DFT results

## CuTe (001) on a TiO2 (112) [I41/amd] substrate
r²SCAN+rVV10 results
remark: this method failed a lab check: work of separation
ideal work of separation: 0.24 J m⁻²

## WSe2 (0001) grown on YOF (0001)
r²SCAN+rVV10 with HSE06 band edges results
VBO (film relative to the substrate): 2.52 eV
CBO (film relative to the substrate): -2.72 eV

## Bi (0001)/SrO (001) stack
r²SCAN+rVV10 with HSE06 band edges results
barrier height ΦBn: 3.02 eV

## Co/6H-SiC (000-1) contact
r²SCAN with HSE06 band edges results
remark: this method failed its lab check
barrier height ΦBn: 1.12 eV
barrier height ΦBp: 1.79 eV
lab value: Co on SiC (6H): Schottky barrier for electrons 1.39 eV (300 K, n-type, linear fit in T, C-V)